crystal; symmetry; case; functional; remark; result
TiN; Fm-3m; free-standing 0.48 nm diameter [111] nanowire, 14 atoms per repeat, as Ti7N7; PBEsol on rescaled r2SCAN geometries; not checked against measurements; "E − E_bulk per atom at 0 K 1.522 eV/atom; (E − E_bulk)/A at 0 K (A the nominal surface area) 3.13 J m-2"
amorphous In-Zn-O with In:Zn = 1:5; -; nearest metal to an H on metal at an O vacancy holding one H (charge +1); HSE06 ΔSCF on r2SCAN geometries; "not checked against measurements; a learned potential made the glass; some sites include a lasting rearrangement of the glass"; 1σ scatter in ΔE_B(Zn 2p) over 5 sites where the atom is Zn 0.18 eV
underdense amorphous InGaZnO4 of density 5.53 g/cm³; -; "O atom (bonded to 1 In, 2 Ga and 1 Zn; 2.46 Å from the defect) at interstitial H (charge -1; as H on metal; nearest metals Ga at 1.6 Å, Zn at 2.0 Å, Ga at 2.6 Å, Zn at 3.1 Å and In at 3.2 Å)"; HSE06 on r2SCAN geometries; "such values missed their lab check; a learned potential made the glass; usually not the lowest form at this charge"; C_Q(¹⁷O) -1.88 MHz
B1 magnesia; -; N-vacancy pair (N_O–Vac_O), most stable geometry for each charge state; DFT-r2SCAN; not checked against measurements; "charge-state transition level (1+/0) referenced to the VBM 2.38 eV; ∂(ε(+1/0) − E_VBM)/∂P -11 meV/GPa; pressure coefficient of E_C − ε(+1/0) 73 meV/GPa"
amorphous In-Ga-Zn oxide (In:Ga:Zn = 2:2:1); -; O atom (bonded to 1 In and 2 Ga at 1.80 to 2.25 Å), defect-free, quenched sample 3; LAK on r2SCAN geometries; "such values missed their lab check; a learned potential made the glass"; C_Q(¹⁷O) 4.04 MHz
Al(CH3)2ClI adsorbed on Al-terminated θ-CuAl2(001) precovered with 8.2 Cl per nm²; -; 1.46 nm² cell; rev-vdW-DF2; "this method missed its lab check on clean surfaces; the surface itself rearranges; the layer rearranges into a higher form than its reference, and a lower one may exist"; "formation energy referenced to solid Al and gas-phase CH4, HCl, HI and H2 -1.36 eV; adsorption energy penalty vs. the clean surface (positive = weaker binding) 1.40 eV"
Ru(0001) with an ordered (2×2) adlayer of hcp-site O at θ = 1/4; -; reaction H2S → SH* + H* (dissociative adsorption), 1.01 nm² surface cell; transition-state theory on r2SCAN+rVV10; this method missed its lab check on barriers; "log₁₀ of the first-order rate constant for reaction from the adsorbed state, in s⁻¹, at 100 °C 8.2; log₁₀ of the first-order rate constant for reaction from the adsorbed state, in s⁻¹, at 200 °C 9.2; log₁₀ of the first-order rate constant for reaction from the adsorbed state, in s⁻¹, at 300 °C 9.8; log₁₀ of the first-order rate constant for reaction from the adsorbed state, in s⁻¹, at 400 °C 10.3"
the aqueous equilibrium [Pd(OH)2(H2O)4]²⁺ ⇌ [Pd(OH)3(H2O)3]⁺ + H⁺; -; -; r2SCAN-D4/SMD//B3LYP-D4 with 12 explicit outer waters; "the same calculation in ωB97M-V/SMD missed its lab check; the method's mean absolute error on like measurements is 2.6 log units; a structure keeps a stray imaginary mode"; negative base-10 logarithm of the acid dissociation constant at 25 °C -1.7
the gas-phase dissociative electron attachment e⁻ + IrCp(chd) → Ir(chd) + Cp⁻; -; chd: 1,3-cyclohexadiene; B2GP-PLYP-D3(BJ)//ωB97X-D3(BJ); not checked against measurements; reaction threshold energy from thermochemistry at 0 K 3.87 eV
4H-carborundum; P63mc; Cl-H pair (Cl_C–H_i), 4H polytype, charge -1, spin 1/2, on the hexagonal site of C, about C1 symmetry, nucleus: H with 1 Si at 1.49 Å, part of the defect, 5.26 Å from the atom with the most spin; DFT-HSE06; -; "weakest principal component of the ¹H hyperfine interaction 0.33 MHz; middle principal ¹H HFC value by magnitude -0.44 MHz; ¹H principal hyperfine coupling constant (largest in magnitude) -0.55 MHz"
diffusion of the Ru self-interstitial along the Σ7 (321)[-111] symmetric tilt grain boundary in CsCl-type RuAl; -; -; DFT-r2SCAN; not checked against measurements; energy barrier to migration along [-111] 0.41 eV
gas-phase reaction [Ga(NMe2)]2 → 2 Ga(NMe2); -; -; a collision-limit estimate on PBE0-D3(BJ); not checked against measurements; "log₁₀ of the upper-bound high-pressure-limit rate coefficient in s⁻¹ at 200 °C 9.2; log₁₀ of the upper-bound high-pressure-limit rate coefficient in s⁻¹ at 300 °C 10.8; log₁₀ of the upper-bound high-pressure-limit rate coefficient in s⁻¹ at 400 °C 11.9"
the reaction WHCp2* → WH(Cp)* + (Cp)* on W(110); -; -; optB88-vdW//rev-vdW-DF2; this method puts whole depositions too far uphill; ΔE_rxn (species adsorbed separately) -0.32 eV
gaseous RhCl; -; -; ωB97M(2)//PBE0-D3(BJ); spin-orbit coupling is treated only roughly; relative energy of the broken-symmetry singlet (triplet = 0) 26.7 kJ mol⁻¹
SiHN(CH3)2(ads) → SiN(CH3)2(ads) + H(ads) on C54-TiSi2(131) (Si/Ti termination, a < b < c); -; -; r2SCAN+rVV10//rev-vdW-DF2; the same calculation in rev-vdW-DF2 missed its lab check; transition-state energy relative to the adsorbed reactant 0.60 eV
the gas-phase ion-pair formation e⁻ + Si(NMe2)(OMe) → Si(NMe2)⁺ + OCH3⁻ + e⁻; -; -; CCSD(T)//ωB97X-D3(BJ); not checked against measurements; reaction threshold energy from thermochemistry at 0 K 9.47 eV
gas-phase abstraction reaction of RuF5 with SiCl3 to give RuF4 and SiCl3F; -; -; r2SCAN-D4//ωB97X-D3(BJ); the same calculation in ωB97M-V missed its lab check on transition metals' reaction enthalpies; H(products) − H(reactants) at 298 K -336.9 kJ mol⁻¹
gas-phase reaction ScBr3 + HCOOH → Sc(HCOO)Br2 + HBr; -; -; ωB97M-V//ωB97X-D3(BJ); this method missed its lab check on transition metals' reaction enthalpies; "H(products) − H(reactants) at 298 K -58.8 kJ mol⁻¹; Gibbs free energy change for the reaction at 100 °C and 1 bar -50.7 kJ mol⁻¹; Gibbs free energy change for the reaction at 200 °C and 1 bar -48.8 kJ mol⁻¹; Gibbs free energy change for the reaction at 300 °C and 1 bar -47.0 kJ mol⁻¹; Gibbs free energy change for the reaction at 400 °C and 1 bar -45.4 kJ mol⁻¹"
free pair of neutral lithium and yttrium atoms; -; lowest electronic state found, unrestricted calculation; scalar-relativistic r2SCAN; -; "excess of α over β electrons at an interatomic distance of 1.4 Å 2; excess of α over β electrons at an interatomic distance of 1.5 Å 2; excess of α over β electrons at an interatomic distance of 1.6 Å 2; excess of α over β electrons at an interatomic distance of 1.8 Å 2"
Rh(111) with 9.1 F per nm² on its terrace; -; etch step *RhF3 + *F → RhF4(g) (the Rh is an adatom, and takes F from the terrace), 0.99 nm² cell; rev-vdW-DF2//r2SCAN+rVV10; "not checked against measurements; its electronic state is in doubt; r2SCAN+rVV10's magnetism here may be an artefact; the open-shell product is less sure"; "ΔE to the separated products 1.76 eV; desorption energy of the product molecule 2.41 eV; desorption energy of the gaseous product relative to its most stable adsorbed state found 2.42 eV"
gas-phase reaction Zr(iPr)4 → Zr(iPr)3 + iPr; -; -; PBE0-D3(BJ); not checked against measurements; "bond dissociation enthalpy at 298 K 256.8 kJ mol⁻¹; entropy change of the reaction at 298 K and 1 bar 178 J/(mol K)"
amorphous SiO2 film surface with an areal OH density of 4.1/nm²; -; "reaction O-H* + Ru(EtCp)(NC4H4) → O-Ru(EtCp)* + pyrrole (Ru(EtCp)(NC4H4) = (ethylcyclopentadienyl)(pyrrolyl)ruthenium) at a full inhibitor layer of acetic acid (bound by AcOH + OH* → C2H3O2* + H2O; 3.4 per nm²), lateral cell area 1.45 nm², under 10 Pa of gas"; transition-state theory on r2SCAN+rVV10; "not checked against measurements; from a constrained structure, not a true saddle; one patch of a glass that a learned potential made; the separated products may be too high; the slab has a lower form; with estimated vibrations"; "common logarithm of the net per-site reaction rate in s⁻¹ at 150 °C, competition from other reactions ignored -22.2; common logarithm of the net per-site reaction rate in s⁻¹ at 250 °C, competition from other reactions ignored -18.4; common logarithm of the net per-site reaction rate in s⁻¹ at 350 °C, competition from other reactions ignored -15.8"
gas-phase reaction WF6 + Si(NH2)(OSiH3)3 → W(NHSi(OSiH3)3)F5 + HF; -; "second reactant: a molecular model of an amino group on oxide; surface modeled: silicon oxynitride"; ωB97X-D3(BJ); -; "length of the new tungsten–nitrogen bond in the first reaction product 1.92 angstrom; Mayer bond order of the new W-N bond in the first product 1.32; Hirshfeld stockholder charge on the first product's tungsten atom 0.94 e; H-F distance (new bond, second product) 0.93 angstrom; Mayer bond order of the second product's new hydrogen–fluorine bond 0.97"
gas-phase dissociation AlMe2(iBu)⁺ → AlMe2 + iBu⁺ (rearranged); -; -; ωB97M-V//ωB97X-D3(BJ); not checked against measurements; reaction energy for dissociation at 0 K 1.61 eV